Al₃BN₂P₂ (space group P4̄m2), neutral N vacancy (VN), 64-atom supercell, referenced to the pure elements by r²SCAN => formation energy 5.46 eV
Hf2ZrIrAu2Al3 (space group Amm2), neutral Zr vacancy, 36-atom cell, from the pure elements by PBEsol => formation energy 3.66 eV
Sc₅Co₂Te (space group Fmmm), neutral Te on the Co site (TeCo), 32-atom supercell, referenced to the pure elements by vdW-DF2 => formation energy 0.15 eV
HSbS2 (space group P-1), neutral S vacancy (next to 1 H), 32-atom cell, from the pure elements by HSE06+D3(BJ) (remark: doubtful: it includes the strain energy of another functional's geometry) => formation energy 1.38 eV
Zr₅Cu₃ (space group P4/mmm), neutral interstitial O atom (Oᵢ), Zr-rich limit, 32-atom supercell by optPBE-vdW (remark: doubtful: it includes the strain energy of another functional's geometry) => formation energy -4.42 eV
Sr₂HfPtO₆ (space group C2/m), neutral Pt self-interstitial (Ptᵢ), 30-atom supercell, referenced to the pure elements by MS0 (remark: doubtful: it includes the strain energy of another functional's geometry) => formation energy 6.37 eV
ScCu9Al2 (space group C2/m), neutral Al vacancy, 36-atom cell, from the pure elements by r²SCAN+D3(BJ)-ATM (remark: doubtful: it includes the strain energy of another functional's geometry) => formation energy 2.07 eV
TlAsTe₂ (space group R3m), neutral Tl vacancy (VTl), 28-atom supercell, referenced to the pure elements by HSE06 (remark: doubtful: it includes the strain energy of another functional's geometry) => formation energy 0.92 eV